Q: What does r2SCAN give for W2N (P63/mmc) ((0001)-plane biaxial strain: -0.8%)?
A: The lattice parameter a is 2.829 angstrom, the cell length c is 10.37 angstrom, the ρ_calc is 17.64 g/cm³, the nearest-neighbor distance averaged over all atoms is 2.173 angstrom, the distance from nitrogen to the closest atom in its first coordination shell is 2.173 angstrom and the longest N–X distance (X = first-shell neighbor) is 2.173 angstrom.
When unstrained W2N (cubic, Fm-3m) is measured, the density is 17.7 g/cm³.

Q: What does PBEsol give for AuPtW (I4mm) (lattice parameters set to WPtNi values)?
A: The resistivity ρ at 300 K is 7.3 μΩ·cm.

Q: What does PBEsol give for Fe3V (Pm-3m) (-0.5% axial strain in the [111] direction) (remark: doubtful)?
A: The magnetic moment is 0.67 μB per atom.

Task: estimate the SevenNet-0 (machine-learned potential) result for AuTiSi2 (P4/mmm) (remark: doubtful: it relaxed to a cell whose proportions differ from the given one's by over 8%).
Answer: formation energy per atom -0.29 eV per atom